Computed values

crystal  system  method  remark  energy of the final state with respect to the neutral dangling bond plus free H2O [eV]
Si3≡Si• dangling bond near the HfSiO4/Si(001) interface  0.6 Å into the Si from interface 1, the upper (001) face of Si against HfSiO4, total charge 0, reaction: Si• + H2O → Si-OH + H  r2SCAN+rVV10  one path at one site in one model; the released atom ends up bonded, not free; an end point may not be fully relaxed; the path dips below its end; the products have a lower arrangement; not checked against measurements  -0.25
trivalent Si center back-bonded to two Si atoms and one O atom near the Si(001)/HfO2 interface  0.4 Å into the Si from interface 1, the upper (001) face of Si against HfO2, total charge 0, reaction: Si• + H2O → Si-OH + H  DFT-HSE06  one path at one site in one model; the released atom ends up bonded, not free; an end point may not be fully relaxed; not checked against measurements  -0.42
•Ga≡N3 defect near the interface of Si3N4 on polar-face Al0.25Ga0.75N  0.6 Å into the Al0.25Ga0.75N from interface 1, the metal face, (0001), of Al0.25Ga0.75N against Si3N4, total charge 0, reaction: Ga• + H2O → Ga-OH + H  DFT-HSE06  one path at one site in one model; the bonds that change differ from those named; the products have a lower arrangement; not checked against measurements  0.08